crystal, symmetry, functional, remark, E_form [eV/atom]
LaAu₂Sn₂ intermetallic, P2₁/m, BEEF-vdW, -, -0.56
ordered Hf₀.₂₅Zr₀.₇₅C, I4/mmm, PET-OMAD-S (machine-learned potential), -, -0.95
hafnium gallium germanide (Hf₂GaGe₃), R3̄m, GGA-PBEsol, -, -0.07
magnesium indium aluminum telluride (MgInAlTe₄), I4̄, DFT-LDA, doubtful: it includes the strain energy of another functional's geometry, -0.47
calcium copper fluoride (CaCuF₄), P2₁/c, r²SCAN, -, -3.00
HfCu₃SeS₃, R3m, HSE, -, -0.67
MgAl2SnO6, R3, GGA-PBEsol, -, -2.60
zirconium cadmium carbide (Zr₃CdC), Pm3̄m, DFT-LDA, -, -0.52
AcAg₂BSe₂S₂, C2, HSE, -, -0.92
magnesium zinc lead arsenide (MgZnPb₂As₄), I4̄, WC, -, -0.05
BGa₂As₂Sb, P3m1, GGA-PBEsol, -, -0.05
Cu₂ZnSnSeSTe₂, Cm, MACE-MPA-0 (machine-learned potential), -, -0.32
Cs2LiScCl6, P-3m1, r2SCAN+SOC, doubtful: it includes the strain energy of another functional's geometry, -2.38
indium aluminum gallium selenide (In₂AlGaSe₆), P1, GGA-PBEsol, -, -0.58
cadmium tin selenide (CdSnSe₂), P4/mmm, SCAN+rVV10, -, -0.46
ZnScGaSe₂STe, P1, GGA-PBEsol, -, -0.81
β-TaNO, -, optB86b-vdW, -, -2.15
InSc₂Hf intermetallic, P4/mmm, r²SCAN, -, -0.28
rubidium potassium thallium chloride (RbK₂TlCl₄), P2/m, vdW-DF-cx, -, -1.99
Ba5AsP7, Cm, r²SCAN, -, -1.02
ZnCd₂HgS₃Se, Pm, MS0, -, -0.53
chalcopyrite In₀.₅Ga₀.₅P, -, DFT-LDA, -, -0.30
SrNi3Si2, P6/mmm, optB88-vdW, -, -0.48
scandium titanium nitride (ScTi₂N₃), Immm, DFT-LDA, doubtful: it includes the strain energy of another functional's geometry, -2.45